Calculated properties

Task: estimate the GGA-PBEsol result for the (210) surface of A15 Mo3Sn (Pm-3n).
Answer: γ_surf 2.49 J m⁻²

Task: estimate the r²SCAN result for the (010) surface of CuZn2GaTe4 (Pmn21).
Answer: γ_surf 0.28 J m⁻²

Task: estimate the r²SCAN result for a (131)-oriented Ca₃Dy₂O₆ surface (C2/m).
Answer: γ_surf 0.82 J m⁻²

Task: estimate the r2SCAN+rVV10 result for a (112̄1)-oriented Ni₆P₂S surface (P6̄2m) (spin-restricted).
Answer: γ_surf 0.89 J m⁻²

Task: estimate the r²SCAN result for a (112)-oriented CuZn₂NiS₄ surface (I4̄2m).
Answer: γ_surf 0.71 J m⁻²

Task: estimate the r2SCAN+rVV10 result for a (001)-oriented Bi₂₃MoAs₈Te₂₃Se surface (P1).
Answer: γ_surf 0.30 J m⁻²

Task: estimate the r²SCAN result for a (001)-oriented K₃Al₁₂O₄N₁₀ surface (P4̄2m).
Answer: γ_surf 0.04 J m⁻²

Q: What does r2SCAN+rVV10 give for a (010)-oriented K₂CdTe₂ surface (Ibam)?
A: The γ_surf is 0.22 J m⁻².